r²SCAN predicts that AlFe₅Mn₂ (space group I4/mmm) has a C11 of 173 GPa, a C12 of 152 GPa, a C13 of 103 GPa, a C33 of 228 GPa, a C44 of 89.4 GPa and a C66 of 163 GPa.

r²SCAN gives Al₄IrCo₃ (space group P4/mmm) a C11 of 331 GPa, a C12 of 134 GPa, a C13 of 124 GPa, a C33 of 377 GPa, a C44 of 149 GPa and a C66 of 157 GPa.

r²SCAN gives Cu₄Gd₃Ge₄ (space group Immm) a C44 of 57.8 GPa, a C55 of 69.6 GPa and a C66 of 86.6 GPa.

r2SCAN+rVV10 predicts that MnSb2Te4 (space group C2/m) has a C44 of 4.0 GPa, a C55 of 13.9 GPa, a C66 of 31.2 GPa, a C15 of 1.5 GPa, a C25 of -0.7 GPa and a C35 of -0.4 GPa.

r²SCAN gives YSrSi₄N₇ (space group P6₃mc) a C11 of 331 GPa, a C12 of 115 GPa, a C13 of 105 GPa, a C33 of 349 GPa and a C44 of 113 GPa.

r2SCAN+U gives CuTi3Sn2(PO4)6 (space group P1) a C44 of 19.5 GPa, a C55 of 40.2 GPa, a C66 of 45.7 GPa, a C14 of -0.8 GPa, a C15 of 2.5 GPa and a C16 of -1.5 GPa.

r²SCAN predicts that ScTi2N3 (space group Immm) has a C44 of 180 GPa, a C55 of 203 GPa and a C66 of 183 GPa.

r²SCAN predicts that TiCuAuZn (space group F-43m) has a C11 of 159 GPa, a C12 of 146 GPa and a C44 of 83.0 GPa.

r²SCAN predicts that Ti₄ZnN₃ (space group P6₃/mmc) has a C11 of 409 GPa, a C12 of 106 GPa, a C13 of 115 GPa, a C33 of 324 GPa and a C44 of 106 GPa.

r²SCAN predicts that Sn₅Y₈Sb (space group I-4) has a C16 of -1.0 GPa.

r2SCAN+U predicts that V₂CrO₅ (space group Cc) has a C44 of 104 GPa, a C55 of 93.9 GPa, a C66 of 97.1 GPa, a C15 of 37.7 GPa, a C25 of 4.5 GPa and a C35 of -13.1 GPa.

r²SCAN gives Ni₂CaSi (space group P6₃/mmc) a C11 of 217 GPa, a C12 of 83.4 GPa, a C13 of 30.6 GPa, a C33 of 125 GPa and a C44 of 22.1 GPa.

r²SCAN gives Ti3SiO (space group Cmcm) a C11 of 229 GPa, a C12 of 154 GPa, a C13 of 130 GPa, a C22 of 252 GPa, a C23 of 113 GPa and a C33 of 384 GPa.

r²SCAN predicts that beta-Cu₂BaS₂ has a C11 of 140 GPa, a C12 of 27.0 GPa, a C13 of 49.6 GPa, a C33 of 121 GPa, a C44 of 28.0 GPa and a C66 of 21.5 GPa.

r2SCAN+rVV10 gives C₉H₇I₂Mo (space group P-1) a C44 of 10.0 GPa, a C55 of 8.6 GPa, a C66 of 6.3 GPa, a C14 of 3.2 GPa, a C15 of -2.3 GPa and a C16 of -2.7 GPa.

r2SCAN+U gives CoCu₂F₆ (space group C2/m) a C44 of 27.0 GPa, a C55 of 25.5 GPa, a C66 of 7.5 GPa, a C15 of 2.4 GPa, a C25 of 14.0 GPa and a C35 of 0.7 GPa.

r²SCAN gives HgDy (space group Pm-3m) a C11 of 102 GPa, a C12 of 62.9 GPa and a C44 of 39.0 GPa.

r²SCAN gives AuPd₅Sc₆ (space group Cmmm) a C44 of 42.9 GPa, a C55 of 43.2 GPa and a C66 of 32.8 GPa.

r²SCAN gives CaPdIn6 (space group P4/mmm) a C11 of 79.5 GPa, a C12 of 30.6 GPa, a C13 of 50.6 GPa, a C33 of 78.7 GPa, a C44 of 20.3 GPa and a C66 of 20.0 GPa.

r2SCAN+U+rVV10 predicts that Mn₂ZrF₈·6H₂O (space group C2/c) has a C46 of -2.5 GPa.

r²SCAN gives MoNb₂O₈ (space group P1) a C45 of 0.0 GPa, a C46 of 0.0 GPa and a C56 of -1.6 GPa.

r²SCAN predicts that AmNa₅O₆ (space group C2/m) has a C46 of -2.6 GPa.

r²SCAN gives CuGdOSe (space group P4/nmm) a C11 of 185 GPa, a C12 of 51.9 GPa, a C13 of 59.0 GPa, a C33 of 112 GPa, a C44 of 27.6 GPa and a C66 of 47.2 GPa.

r²SCAN gives TiAg₂F₆ (space group P-31m) (remark: elastically unstable) a C11 of 69.8 GPa, a C12 of 56.1 GPa, a C13 of 63.7 GPa, a C33 of 84.1 GPa, a C44 of 10.2 GPa and a C15 of 11.7 GPa.